amorphous Al2O3 with 7.2 OH per nm², trimethoxy(phenyl)silane adsorbed, 2.22 nm² cell / r2SCAN+rVV10 (remark: one patch of a glass that a learned potential made; the slab has a lower form) / minimum interatomic distance between O of the adsorbed molecule and Al of the substrate surface 2.03 Å / minimum interatomic distance between O of the adsorbed molecule and H of the substrate surface 1.73 Å / maximum relative elongation of the molecule's Si–O bonds on adsorption 4 % / q_Bader of the adsorbed molecule 0.03 e
bare (10-10) β-Si3N4, F atom (bonded to Si of the surface) of reacted HF (split into F (on Si) and H (on N)), 0.76 nm⁻² coverage / PBEsol ΔSCF on r2SCAN+rVV10 geometries (remark: its lab check passed, but had no case like this; other products may be lower) / binding energy Eb of the fluorine 1s level with respect to the vacuum level of the surface without adsorbates (calibrated to one measured line) 692.09 eV
Si (Fd-3m), Bi on Si's site at the coherent twin boundary on (111), charge 0, with its carrier, as in a heavily doped crystal, relative to its site in the bulk / r2SCAN (VASP) (remark: not checked against measurements) / E_site at d = 1.2 Å from the fault center (hexagonal layer) -0.055 eV / site energy ΔE in a cubic (ABC) stacking environment, 2.0 Å from the central plane of the planar defect -0.056 eV / site energy ΔE in a cubic (ABC) stacking environment, 4.3 Å from the central plane of the planar defect 0.026 eV / site energy ΔE in a cubic (ABC) stacking environment, 5.1 Å from the central plane of the planar defect 0.006 eV / site energy ΔE in a cubic (ABC) stacking environment, 7.5 Å from the central plane of the planar defect 0.004 eV
gaseous GeH, name: germylidyne radical / r2SCAN-D4//ωB97X-D3(BJ) (remark: not checked against measurements) / vertical ionization energy 7.99 eV / IP_ad 7.99 eV / EA_v 1.33 eV / AEA 1.35 eV / anion VDE 1.34 eV
clean (111) facet of Cu, reaction HfCl4 → HfCl3* + Cl* at a full inhibitor layer of diethyl sulfide (bound by Et2S → C4H9S* + ½ H2; 2.7 per nm²), less one molecule per cell,, A = 1.48 nm² per cell / r2SCAN+rVV10 (remark: not checked against measurements; the inhibitors move aside, over an unknown barrier) / apparent activation energy relative to the separated reactants -1.43 eV / activation energy from the adsorbed state 0.15 eV / inhibitor-induced shift in transition-state energy (inhibited minus uninhibited surface, each at its best site) -0.32 eV / ΔE_rxn (separated reactants → adsorbed products) -1.54 eV
Si-N cleavage reaction in the SiN_x wet etch by aqueous HF (model cluster Si(NH2)3-NHSiH3), associative pathway, 3 additional explicit waters, etchant concentration 1 mol/L / ωB97M-V/SMD//B3LYP-D4 (remark: this method missed its lab check) / product-complex free energy at 25 °C, referenced to the free reactants -78.0 kJ/mol
amorphous In-Ga-Zn oxide (In:Ga:Zn = 1:3:2), Ga atom (bonded to 4 O at 1.82 to 1.86 Å) (the higher in coupling of 2 such), defect-free, quenched sample 2 / r2SCAN with semicore states (remark: such values missed their lab check; a learned potential made the glass; the sign means little, as η is near 1) / ⁷¹Ga quadrupole coupling constant (C_Q) 14.6 MHz
gallium zinc oxide (amorphous, 1 Ga per 2 Zn), O atom (bonded to 2 Ga and 1 Zn; 2.57 Å from the defect) at interstitial H (charge +1; as a hydroxyl; nearest metals Ga at 2.4 Å, Zn at 2.5 Å, Zn at 2.6 Å, Ga at 2.8 Å and Zn at 3.1 Å) / LAK on r2SCAN geometries (remark: such values missed their lab check; a learned potential made the glass) / ¹⁷O quadrupolar coupling constant C_Q 4.78 MHz
indium zinc oxide (amorphous, 1 In per 5 Zn), O atom (bonded to 1 In and 3 Zn; 3.49 Å from the defect) at an O vacancy holding one H (charge +1; as H on metal; the missing O was bonded to 1 In and 4 Zn; nearest metals Zn at 1.8 Å, Zn at 2.2 Å, In at 2.2 Å, Zn at 2.6 Å and Zn at 2.7 Å) / HSE06 on r2SCAN geometries (remark: such values missed their lab check; a learned potential made the glass) / ¹⁷O quadrupolar coupling constant C_Q -4.20 MHz
complexation equilibrium [Cu(H2O)6]²⁺ + C2H3O2⁻ ⇌ [Cu(C2H3O2)(H2O)5]⁺ + H2O in water, ligand, in any protonation state: acetate / ωB97M-V/C-PCM//B3LYP-D4 with no outer waters (remark: the same calculation in ωB97M-V/SMD missed its lab check) / log10 K_assoc at T = 25 °C 15.9
aqueous [MoOF5(OH)]³⁻, pentagonal bipyramidal, doublet / B3LYP-D4/C-PCM with no outer waters / minimum Mo–F bond length 1.997 Å / greatest distance from Mo to a bonded F atom 2.140 Å / bond length R(Mo–O_oxo) 1.793 Å / Mo–OH bond length 2.006 Å
SiHF2* dissociation into SiHF* and F* on the Si-terminated C49-TiSi2(021) surface (a < c < b) / harmonic transition-state theory on RPBE//rev-vdW-DF2 / log₁₀ of the forward rate constant kf (s⁻¹) at 200 °C 5.4 / log₁₀ of the forward rate constant kf (s⁻¹) at 300 °C 6.7 / log₁₀ of the forward rate constant kf (s⁻¹) at 400 °C 7.6 / log10 of the reverse rate constant in s⁻¹ at 300 °C, per site at unit coverages 7.5